compound & space group & system & theory & result \\
\hline
damiaoite (PtIn2) & - & - & SCAN & density of electronic states g(E) within roughly 0.2 eV on either side of the Fermi level 0.355 states/eV per atom; mean magnitude of the group velocity on the Fermi surface 11.93 10⁵ m/s \\
Ca6Al2O & C2/m & - & LDA & density of electronic states g(E) within roughly 0.2 eV on either side of the Fermi level 0.857 states/eV per atom \\
MgTiZn & P4/nmm & - & SOGGA11 & density of electronic states g(E) within roughly 0.2 eV on either side of the Fermi level 0.747 states/eV per atom \\
Heusler TiPd2Sn & Fm-3m & - & TPSS & density of electronic states g(E) within roughly 0.2 eV on either side of the Fermi level 0.605 states/eV per atom; mean magnitude of the group velocity on the Fermi surface 3.463 10⁵ m/s \\
MgSc4C2S & P-6m2 & - & LDA & density of electronic states g(E) within roughly 0.2 eV on either side of the Fermi level 0.571 states/eV per atom \\
NiCoO2 & R-3m & (0001) in-plane biaxial strain of +2.4% & r²SCAN & density of electronic states g(E) within roughly 0.2 eV on either side of the Fermi level 0.207 states/eV per atom; mean magnitude of the group velocity on the Fermi surface 4.052 10⁵ m/s; strain energy Es 11.63 meV/atom; half-trace of the in-plane stress tensor (compression negative) 7.931 GPa \\
NbTi2Se6 & R-3 & - & PBEsol & density of electronic states g(E) within roughly 0.2 eV on either side of the Fermi level 0.507 states/eV per atom \\
W2GeP & P4mm & - & LDA & density of electronic states g(E) within roughly 0.2 eV on either side of the Fermi level 0.319 states/eV per atom; mean magnitude of the group velocity on the Fermi surface 5.567 10⁵ m/s \\